Within DFT (r2SCAN), MgZrRuPt intermetallic (F-43m) is found to have a mean Bader effective charge QB of Mg of 1.60 e, a mean Bader effective charge QB of Zr of 1.71 e, a mean Bader effective charge QB of Ru of -1.26 e and a mean Bader effective charge QB of Pt of -2.04 e.
scandium gallium oxide (Sc3GaO6) (R-3) was studied in DFT (r2SCAN), where its mean Bader effective charge QB of Sc equals 2.10 e, its mean Bader effective charge QB of Ga equals 2.00 e and its mean Bader effective charge QB of O equals -1.38 e.